{"compound": "UAsS(001) slab", "space_group": "P4/nmm", "system": "7.9 Å film", "method": "HISS", "remark": "doubtful: it includes the strain energy of another functional's geometry", "surface energy γ [J/m^2]": 0.17}
{"compound": "Fe3Ni2(001) slab", "space_group": "Pmna", "system": "11.3 Å film", "method": "r2SCAN meta-GGA", "work function Φ [eV]": 4.56}
{"compound": "TaNi3", "space_group": "R-3m", "system": "(0001) surface, 6.4 Å film", "method": "optB88-vdW", "DOS within ~0.2 eV of EF [states/eV per atom]": 0.662}
{"compound": "La6IrTe2", "space_group": "P31m", "system": "phosphorus incorporated on the tellurium sublattice, 1 in 6", "method": "optPBE-vdW", "remark": "doubtful: it includes the strain energy of another functional's geometry", "substitution energy E_sub [eV]": 0.40}
{"compound": "Ti6In2N", "space_group": "P-3m1", "method": "r2SCAN meta-GGA", "DOS within ~0.2 eV of EF [states/eV per atom]": 1.079}
{"compound": "rutile ruthenium oxide(110) slab", "system": "12.6 Å film", "method": "HSEsol", "remark": "doubtful: it includes the strain energy of another functional's geometry", "surface energy γ [J/m^2]": 1.80}
{"compound": "TaNb2CN2", "space_group": "P-6m2", "system": "W substituting for Nb (next to 3 C and 3 N), 1 in 16", "method": "PET-MAD-S 1.6 (machine-learned potential)", "substitution energy E_sub [eV]": 1.92}
{"compound": "BaGeP2", "space_group": "I-42d", "system": "(110) surface, 15.2 Å film", "method": "r2SCAN meta-GGA", "electron affinity [eV]": 2.86}